{"formula": "Ag4HgGe2S7", "sg": "#9", "case": "Mn(Ag) center (site 2 of 4), substituted fraction x = 1/8", "xc": "OFR2", "remark": "doubtful: it includes the strain energy of another functional's geometry", "ΔE_sub [eV]": -0.35}
{"formula": "Co3Si", "sg": "#194", "case": "Si-site vanadium, substituted fraction x = 1/6", "xc": "mBEEF", "ΔE_sub [eV]": 0.69}
{"formula": "TiGaAl", "sg": "#141", "case": "Zr(Ti) center, substituted fraction x = 1/8", "xc": "PBEsol", "ΔE_sub [eV]": -0.15}
{"formula": "Ca3Au2Ga7", "sg": "#12", "case": "Sc(Ca) center (16-fold site), substituted fraction x = 1/9", "xc": "HSE06", "ΔE_sub [eV]": -0.14}
{"formula": "CoPd2Ni", "sg": "#187", "case": "Fe(Ni) center, substituted fraction x = 1/9", "xc": "PBEsol", "ΔE_sub [eV]": -0.40}
{"formula": "VMo2NbSe8", "sg": "#187", "case": "P(Se) center (site 4 of 4), substituted fraction x = 1/24", "xc": "rVV10", "remark": "doubtful", "ΔE_sub [eV]": 1.22}
{"formula": "TiSnTe4", "sg": "#82", "case": "In(Sn) center, substituted fraction x = 1/5", "xc": "MS2", "remark": "doubtful: it includes the strain energy of another functional's geometry", "ΔE_sub [eV]": 0.28}
{"formula": "ScPdNiSi3", "sg": "#12", "case": "Ag(Pd) center, substituted fraction x = 1/8", "xc": "MACE-MPA-0 (machine-learned potential)", "ΔE_sub [eV]": 1.49}
{"formula": "Hf2SnS3Se3", "sg": "P3m1", "case": "Pb substituting for Sn, 1 in 4", "xc": "r²SCAN+rVV10", "ΔE_sub [eV]": 1.28}
{"formula": "Zr4Bi3", "sg": "#220", "case": "Cd(Bi) center, substituted fraction x = 1/12", "xc": "PET-MAD-S 1.6 (machine-learned potential)", "ΔE_sub [eV]": 1.02}
{"formula": "InGaSSe", "sg": "#12", "case": "Pb(Ga) center, substituted fraction x = 1/6", "xc": "r²SCAN+D3(BJ)", "ΔE_sub [eV]": 0.90}
{"formula": "C15 TiCo2", "sg": "Fd-3m", "case": "Mo substituting for Co, 1 in 16", "xc": "MACE-MPA-0 (machine-learned potential)", "ΔE_sub [eV]": 0.85}
{"formula": "Ti4Co7Ge6", "sg": "#229", "case": "Al(Co) center (6-fold site), substituted fraction x = 1/14", "xc": "HSE06", "ΔE_sub [eV]": 2.67}
{"formula": "Cd2HgSe3", "sg": "#119", "case": "Cl(Se) center (next to 4 Cd), substituted fraction x = 1/15", "xc": "vdW-DF-cx", "remark": "doubtful: it includes the strain energy of another functional's geometry", "ΔE_sub [eV]": -0.09}
{"formula": "RuSn2", "sg": "I4/mcm", "case": "Au substituting for Sn, 1 in 16", "xc": "BEEF-vdW", "remark": "doubtful: it includes the strain energy of another functional's geometry", "ΔE_sub [eV]": 0.74}
{"formula": "ordered PtSe1.2Te0.8", "sg": "#164", "case": "Nb(Pt) center (next to 3 Se and 3 Te), substituted fraction x = 1/20", "xc": "vdW-DF2", "remark": "doubtful: it includes the strain energy of another functional's geometry", "ΔE_sub [eV]": -1.23}